Calculated properties

wurtzite-structure AlN containing 8.33 at.% calcium and 8.33 at.% zirconium relative to total cations, zero stress, one Al40Ca4Zr4N48 special quasirandom structure (SQS) | HSE06 (remark: the same calculation in r2SCAN+rVV10 missed its lab check) | squared thickness-mode coupling factor k_t²: 9.7 %
wurtzite-structure GaN containing 8.33 at.% magnesium and 8.33 at.% zirconium relative to total cations, zero stress, one Ga40Mg4Zr4N48 special quasirandom structure (SQS) | r2SCAN (remark: not checked against measurements) | squared thickness-mode coupling factor k_t²: 3.8 %
wurtzite-structure GaN containing 4.17 at.% zinc and 4.17 at.% titanium relative to total cations, zero stress, one Ga44Zn2Ti2N48 special quasirandom structure (SQS) | PBEsol (remark: not checked against measurements) | squared thickness-mode coupling factor k_t²: 1.6 %
wurtzite-structure AlN containing 8.33 at.% beryllium and 8.33 at.% titanium relative to total cations, zero stress, one Al40Be4Ti4N48 special quasirandom structure (SQS) | r2SCAN (remark: the same calculation in r2SCAN+rVV10 missed its lab check) | squared thickness-mode coupling factor k_t²: 7.8 %
wurtzite-structure AlN containing 4.17 at.% gallium and 4.17 at.% lanthanum relative to total cations, zero stress, one Al44Ga2La2N48 special quasirandom structure (SQS) | r2SCAN+rVV10 (remark: this method missed its lab check) | squared thickness-mode coupling factor k_t²: 6.3 %
wurtzite AlN with Ti on 8.33% of the cation sites and C on 8.33% of the anion sites, stress-free, one quasi-random Al44Ti4C4N44 cell | r2SCAN+rVV10 (remark: this method missed its lab check) | squared thickness-mode coupling factor k_t²: 9.0 %
w-AlN:(Zn,O) with Zn substituting 4.17% of cations and O substituting 4.17% of anions, zero stress, one Al46Zn2N46O2 special quasirandom structure (SQS) | HSE06 (remark: the same calculation in r2SCAN+rVV10 missed its lab check) | squared thickness-mode coupling factor k_t²: 7.0 %
wurtzite Al0.75Sc0.25N:Mg (12.5% of cation sites) with compensating N vacancies (4.17% of N sites), zero stress, one Al30Sc12Mg6N46 special quasirandom structure (SQS) | r2SCAN (remark: the same calculation in r2SCAN+rVV10 missed its lab check) | squared thickness-mode coupling factor k_t²: 21.5 %
Sc-substituted wurtzite GaN (33.3% cation-site substitution), zero stress, one Ga32Sc16N48 special quasirandom structure (SQS) | LDA (remark: not checked against measurements) | squared thickness-mode coupling factor k_t²: 10.7 %
wurtzite AlN:Mg (18.8% of cation sites) with compensating N vacancies (6.25% of N sites), zero stress, one Al39Mg9N45 special quasirandom structure (SQS) | r2SCAN (remark: the same calculation in r2SCAN+rVV10 missed its lab check) | squared thickness-mode coupling factor k_t²: 13.6 %
wurtzite-structure GaN containing 8.33 at.% calcium and 8.33 at.% hafnium relative to total cations, (0001) film, in-plane biaxial strain +2%, a single quasi-random Ga40Ca4Hf4N48 configuration | PBEsol (remark: not checked against measurements) | squared thickness-mode coupling factor k_t²: 6.9 %
Sc-substituted wurtzite GaN (16.7% cation-site substitution), (0001) film, in-plane biaxial strain -2%, a single quasi-random Ga40Sc8N48 configuration | PBEsol (remark: not checked against measurements) | squared thickness-mode coupling factor k_t²: 1.5 %